Calculated properties

crystal; case; method; remark; result
the reaction H2O* → OH* + H* on Ru(0001) precovered with 2.9 CH2CHCH2 per nm²; 1.02 nm² cell; harmonic transition-state theory on rev-vdW-DF2; "this method missed its lab check on clean surfaces' barriers; any barrier to entering the layer is left out"; log10 of the reactive sticking coefficient at 300 °C, neglecting site blocking by the layer -2.7
dissociation of Ir(acac)(CO)₂* into Ir(CO)₂* and acac* on Ir(211) holding 7.7 O adatoms per nm²; 1.82 nm² cell, acac: acetylacetonate; harmonic transition-state theory on r²SCAN+rVV10//rev-vdW-DF2; "the same calculation in rev-vdW-DF2 missed its lab check on clean surfaces' barriers; may be too fast, as any rise to the separated fragments isn't counted"; log10 of the reactive sticking coefficient at 300 °C, neglecting site blocking by the layer 0.0
(CH₃)₃CNH₂(a) → (CH₃)₃CNH(a) + H(a) on the Mo(110) surface with a preadsorbed bromine density of 5.3 atoms/nm²; supercell area of 1.12 nm²; harmonic transition-state theory on rev-vdW-DF2; "this method missed its lab check on clean surfaces' barriers; the layer rearranges into a higher form than its reference, and a lower one may exist; any barrier to entering the layer is left out; may be too fast, as any rise to the separated fragments isn't counted"; log10 of the reactive sticking coefficient at 300 °C, neglecting site blocking by the layer -4.3
dissociation of Rh(acac)(CO)₂* into Rh(CO)₂* and acac* on Rh(211) holding 11.2 B adatoms per nm²; 1.78 nm² cell, acac: acetylacetonate; harmonic transition-state theory on RPBE//rev-vdW-DF2; "no saddle, and the path may rise further; may be too fast, as any rise to the separated fragments isn't counted"; base-10 logarithm of the reactive sticking coefficient at 300 °C -4.0